Calculated properties

monoclinic ZnSbS₃ [C2/m]
functional: HSE06+D3(BJ)
remark: doubtful: it relaxed to a cell whose proportions differ from the given one's by over 8%
ΔHf: -0.36 eV atom⁻¹

orthorhombic ScZr₂N₃ [Immm]
functional: BEEF-vdW
calculated energy gap: 0.00 eV